the gas-phase dissociative ionization e⁻ + GeF4(NH3) → GeF3(NH3)⁺ + F + 2 e⁻ was studied in PBE0-D3(BJ)//ωB97X-D3(BJ) (remark: not checked against measurements), where its thermodynamic threshold energy at 0 K equals 12.15 eV. the dissociative attachment process e + SiF2ClBr → F⁻ + SiFClBr in the gas phase was studied in PBE0-D3(BJ)//ωB97X-D3(BJ) (remark: not checked against measurements), where its thermodynamic threshold energy at 0 K equals 3.19 eV. the gas-phase ion-pair formation e⁻ + Si(vinyl)2 → Si(vinyl)⁺ + C2H3⁻ + e⁻ was studied in B2GP-PLYP-D3(BJ)//ωB97X-D3(BJ) (remark: not checked against measurements), where its thermodynamic threshold energy at 0 K equals 9.79 eV. Within B2GP-PLYP-D3(BJ)//ωB97X-D3(BJ), the gas-phase ion-pair formation e⁻ + BMe2(OEt) → BMe2⁺ + OEt⁻ + e⁻ (remark: not checked against measurements) is found to have a thermodynamic threshold energy at 0 K of 10.18 eV. Within PBE0-D3(BJ)//ωB97X-D3(BJ), the Ni(C2H4)(CO)2⁺ + CO + 2e⁻ channel in electron ionization of gas-phase Ni(C2H4)(CO)3 (remark: not checked against measurements; the double hybrid and the other functionals disagree) is found to have a thermodynamic threshold energy at 0 K of 8.31 eV. the gas-phase ion-pair formation e⁻ + BMe2(OEt) → BMe(OEt)⁺ + CH3⁻ + e⁻ was studied in CCSD(T)//ωB97X-D3(BJ) (remark: not checked against measurements), where its thermodynamic threshold energy at 0 K equals 9.88 eV. Within CCSD(T)//ωB97X-D3(BJ), the gas-phase dissociative ionization e⁻ + CuCl(SMe2) → CuCl + Me2S⁺ + 2 e⁻ (remark: not checked against measurements) is found to have a thermodynamic threshold energy at 0 K of 10.58 eV. Within ωB97M-V//ωB97X-D3(BJ), the dissociative attachment process e + Si2Cl6 → Cl⁻ + Si(SiCl3)Cl2 in the gas phase (remark: not checked against measurements) is found to have a thermodynamic threshold energy at 0 K of 1.06 eV. Within B2GP-PLYP-D3(BJ)//ωB97X-D3(BJ), the gas-phase dissociative electron attachment e⁻ + GeCp(OH) → Ge(OH)⁻ + Cp (remark: not checked against measurements) is found to have a thermodynamic threshold energy at 0 K of 2.38 eV. the gas-phase dissociative ionization e⁻ + TaOF2 → TaOF⁺ + F + 2 e⁻ was studied in ωB97M-V//ωB97X-D3(BJ) (remark: not checked against measurements), where its thermodynamic threshold energy at 0 K equals 14.88 eV. the gas-phase DI channel e⁻ + CBr2I → 2e⁻ + CBr2⁺ + I was studied in ωB97M-V//ωB97X-D3(BJ) (remark: not checked against measurements), where its thermodynamic threshold energy at 0 K equals 10.45 eV. the gas-phase dissociative ionization e⁻ + Si(nPr)Cl2 → SiCl2 + nPr⁺ (rearranged) + 2 e⁻ was studied in ωB97M-V//ωB97X-D3(BJ) (remark: not checked against measurements), where its thermodynamic threshold energy at 0 K equals 8.86 eV. the gas-phase dissociative electron attachment e⁻ + HfCp2Cl2 → HfCp2Cl⁻ + Cl was studied in PBE0-D3(BJ)//ωB97X-D3(BJ) (remark: not checked against measurements), where its thermodynamic threshold energy at 0 K equals 4.18 eV. Within CCSD(T)//ωB97X-D3(BJ), the gas-phase ion-pair formation e⁻ + SH(NEtMe) → S(NEtMe)⁺ + H⁻ + e⁻ (remark: not checked against measurements) is found to have a thermodynamic threshold energy at 0 K of 9.71 eV. the gas-phase dissociative electron attachment e⁻ + GeHEt3 → GeEt3 + H⁻ was studied in PBE0-D3(BJ)//ωB97X-D3(BJ) (remark: not checked against measurements), where its thermodynamic threshold energy at 0 K equals 2.89 eV. the gas-phase dissociative electron attachment e⁻ + AlMe2(NiPr2) → AlMe2 + NiPr2⁻ was studied in r²SCAN-D4//ωB97X-D3(BJ) (remark: not checked against measurements), where its thermodynamic threshold energy at 0 K equals 3.01 eV.